{"compound": "SnPb3SSe3(010) slab", "space_group": "Cm", "system": "8.5 Å film", "method": "DFT (r2SCAN)", "surface energy per unit area [J/m^2]": 0.24}
{"compound": "Ga4ZnPt3Y2", "space_group": "C222", "method": "hybrid DFT (HSE06)", "average DOS within approximately ±0.4 eV of the Fermi level [states/eV per atom]": 0.418}
{"compound": "Ni9V2Ge", "space_group": "P4/mmm", "system": "neutral vanadium vacancy, 48-atom cell", "method": "DFT (r2SCAN)", "average outward displacement of the defect's nearest neighbors [Å]": -0.013, "max. displacement of host atoms [Å]": 0.080}
{"compound": "Zn7AgBa2", "space_group": "P-4m2", "system": "gold dopant on a zinc site (site 3 of 5), 1 in 28", "method": "vdW-DF2", "remark": "doubtful: it includes the strain energy of another functional's geometry", "substitution energy E_sub [eV]": -0.74}
{"compound": "RuTiBa2O6", "space_group": "P4/mmm", "method": "DFT (r2SCAN)", "unit-cell parameter a [Å]": 3.997, "cell parameter along the c axis [Å]": 8.018}
{"compound": "ZrRb2Cl2I4(001) slab", "space_group": "C2/m", "system": "6.4 Å film", "method": "PET-OMat-S (machine-learned potential)", "surface energy per unit area [J/m^2]": 0.00}
{"compound": "IrPTe", "space_group": "P21/c", "method": "hybrid DFT (HSE06)", "calculated direct gap E_g,dir [eV]": 1.685, "reciprocal of the direction-averaged inverse hole effective mass [m_0]": 0.329}
{"compound": "MgNa2C2O6", "space_group": "R-3", "system": "boron dopant on a carbon site, 1 in 8", "method": "DFT (LDA)", "cell spin magnetic moment [μ_B]": 0.999, "maximum local spin moment [μ_B]": 0.177}